When Bi2Te3 (tetradymite, R-3m) is measured, the electron mass is 0.58 m_e (density-of-states). When Bi2Te3 in P-3m1 is calculated with r2SCAN+D3(BJ), the mean electron effective mass is 0.14 m_e.
We ran HSE03 on Pd3Fe7 in C2/m, no. 12 and found that its density of states within about 0.2 eV of the Fermi level is 0.392 states/eV per atom, its spin polarisation near the Fermi level is -45.87 % and its largest spin moment on one atom is 3.321 μB.